First-principles data

Formula & Symmetry & Case & Functional & Cell parameter a [Å] & Unit-cell edge length b [Å] & c-axis lattice parameter [Å] & Average of the 10 shortest interatomic distances from the doping site [Å] & Change in cell volume per atom [%] \\
\hline
ordered W0.75Mo0.25Si2 & Cmmm & As replacing Si (AsSi) (next to 1 Mo, 5 Si and 4 W), 1 in 16 & r2SCAN meta-GGA & 6.441 & 15.66 & 3.224 & 2.655 & 1.007 \\